methylated a-SiO$_2$ representing SiOCH, with surface densities of 2.8 nm⁻² for Si-CH$_3$ and 1.4 nm⁻² for OH, reaction O-H* + Si2Cl6 → O-Si(SiCl3)Cl2* + HCl at a full inhibitor layer of (dimethylamino)trimethylsilane (bound by SiMe3(NMe2) + H* → SiC3H9* + C2H7N; 0.7 per nm²), 1.45 nm² cell, gas at 10 Pa | transition-state theory on r²SCAN+rVV10 (remark: not checked against measurements; one patch of a glass that a learned potential made; the slab may have a lower form; with estimated vibrations) | log10 of the desorption rate constant of the gaseous product in s⁻¹ at 400 °C: 12.6 | base-10 logarithm of the reactive sticking coefficient, 400 °C: -12.5
a-Si$_3$N$_4$ surface bearing 4.3 NH$_2$ groups and 4.3 NH groups per nm², reaction N-H* + Ru(EtCp)(NC4H4) → N-Ru(EtCp)* + pyrrole (Ru(EtCp)(NC4H4) = (ethylcyclopentadienyl)(pyrrolyl)ruthenium) at a full inhibitor layer of acetic acid (bound by AcOH + NH2* → C2H3O2* + NH3; 4.3 per nm²), less one molecule per cell,, 1.16 nm² cell, gas at 10 Pa | transition-state theory on r²SCAN+rVV10 (remark: not checked against measurements; its edge-sharing tetrahedra may be unusually reactive; one patch of a glass that a learned potential made; the slab has a lower form; with estimated vibrations) | log10 of the desorption rate constant of the gaseous product in s⁻¹ at 250 °C: 8.9 | base-10 logarithm of the reactive sticking coefficient, 250 °C: -19.9